formula  functional  remark  electron injection barrier [eV]  hole injection barrier [eV]
monolayer SnSe on Ta(110)  r2SCAN+rVV10 with HSE06 band edges  the sheet didn't stay whole; this method failed a lab check: a barrier's change between two contacts, against spectra  0.736  0.809
hexagonal gallium nitride (10-10) covered by tungsten disilicide (001)  r2SCAN+rVV10 with HSE06 band edges  this method failed a lab check: a barrier's change between two metals on one substrate  0.827  2.37
lanthanum fluoride selenide (10-12) covered by platinum silicide (101), coincidence cell 2  r2SCAN+rVV10 with HSE06 band edges  this method failed a lab check: a barrier's change between two metals on one substrate  0.603  1.84
C2/m CuAl(11-2) on Pa-3 ZnSe2(110)  r2SCAN+rVV10 with HSE06 band edges  this method failed a lab check: a barrier's change between two metals on one substrate  0.782  0.871